Calculated properties

Formula, Case, Functional, Remark, Vertical emission energy for radiative hole capture at charge state -2 [eV], "Vertical valence-band-to-defect transition energy, initial charge -1 [eV]"
monoclinic hafnium oxide, "substitutional Hg on the Hf site (Hg_Hf), overall spin moment 1 μB when the defect charge is -1, 0 μB when it is -2", DD-r2SCAN, the host also self-traps holes; such values missed their lab check, 0.97, 2.80